Simulation summary

PBEsol on HSE06 geometries predicts that a pair made of C substituting for O and La substituting for Al in α-aluminum(III) oxide (defect charge -1, electron spin 1/2, point symmetry ~C1) has a total spin population on the Al atoms of 0.04 electrons, a total spin population on the C atoms of 0.70 electrons, a total spin population on the La atoms of 0.10 electrons and a total spin population on the O atoms of 0.16 electrons.
r²SCAN on HSE06 geometries predicts that Ir substituting for Al in w-aluminium nitride (defect charge -2, total spin 1, approximate point group C3v) has a total spin population on the Al atoms of 0.17 electrons, a total spin population on the Ir atoms of 1.27 electrons and a total spin population on the N atoms of 0.56 electrons.